First-principles data

| Formula | System | Theory | Remark | Result |
|---|---|---|---|---|
| loss of one hydrogen atom from CH3* to give CH2* + H* on Rh(211) precovered with CH3 at 7.5 per nm² | 1.07 nm² cell | RPBE//rev-vdW-DF2 | not checked against measurements; an adsorbed state may be short-lived | reaction energy relative to isolated adsorbed species, without coadsorbate interactions -0.18 eV |
| chlorine-passivated (2×1) reconstruction of the germanium (001) surface, outside the reaction site | reaction I* + H* → HI(g) (recombinative desorption) at the two atoms of one dimer (Ge-I and Ge-H), 2.56 nm² cell | rev-vdW-DF2//r²SCAN+rVV10 | not checked against measurements | ΔE_rxn (separated products) 1.83 eV |
| AlI3* + CuCl* → AlClI3* + Cu* reaction on the θ phase of CuAl2, (101) surface, Al/Cu-terminated | - | rev-vdW-DF2 | this method puts whole depositions too far uphill | reaction energy relative to isolated adsorbed species, without coadsorbate interactions 0.47 eV |
| reaction Zr(MeCp)2(CH3)* → Zr(MeCp)2* + CH3* on Al-terminated D023-ZrAl3(110) | - | rev-vdW-DF2 | this method puts whole depositions too far uphill | reaction energy relative to isolated adsorbed species, without coadsorbate interactions -0.04 eV |